Computed values

Ra5Nb2O10 (Cmc21) by r2SCANh → magnetization M 0.0 μ_B/atom
Ba₄Fe₂I₅Se₄ (#87) by r²SCAN → magnetization M 0.0 μ_B/atom
AsSbZn (#160) by rev-vdW-DF2 → magnetization M 0.0 μ_B/atom
OSn₂Zr₆ (#128) by GGA-PBEsol → magnetization M 0.0 μ_B/atom
Ag₂FeI₄ (#121) by r²SCAN → magnetization M 0.0 μ_B/atom
Li₃NbS₄ (#215) by HSE → magnetization M 0.0 μ_B/atom
CsIn₃Pb (#63) by r2SCAN+rVV10 → magnetization M 0.0 μ_B/atom
Bi4MgS7 (Cm) by r2SCAN+rVV10 → magnetization M 0.0 μ_B/atom
Al₂GeMn₃ (#65) by r²SCAN → magnetization M 0.0 μ_B/atom
Ru₃Ta₂Y (#123) by r²SCAN → magnetization M 0.0 μ_B/atom
AgZn2InPo4 (I-42m) by HSE → magnetization M 0.0 μ_B/atom
Bi₂OSc₄ (#139) by r²SCAN → magnetization M 0.0 μ_B/atom
Rb2PdF6 (Fm-3m) by r²SCAN → magnetization M 0.0 μ_B/atom
HfS₃ (#11) by r2SCAN+D4 → magnetization M 0.0 μ_B/atom
Ag₂SbSe₃ (#12) by r2SCAN+rVV10 → magnetization M 0.0 μ_B/atom
AlSe₃Y (#6) by r²SCAN → magnetization M 0.0 μ_B/atom